Computed values

bilayer of α-In2Se3-type Al2Se3 (fourfold side down) in AbBcA AcCbA stacking, anion positions in capital letters, lowest atomic plane first | DFT (LDA) (remark: not checked against measurements; rough, as the gap is nearly or fully closed) | stacking energy relative to AbBcA BaAcB 57.59 meV per unit cell | vdW gap d<sub>vdW</sub> (atomic plane to atomic plane) 3.850 angstrom | out-of-plane potential difference (top minus bottom, in vacuum) -3245.4 mV